DFT results

amorphous InGaZnO4, O atom (bonded to 2 In and 1 Ga; 2.64 Å from the defect) at interstitial H (charge -1; as H on metal; nearest metals Ga at 1.8 Å, In at 1.9 Å, Ga at 2.7 Å, Zn at 3.0 Å and In at 3.1 Å) by LAK on r2SCAN geometries (remark: such values missed their lab check; a learned potential made the glass; usually not the lowest form at this charge) -> electric quadrupole coupling constant C_Q of the O-17 nucleus 3.85 MHz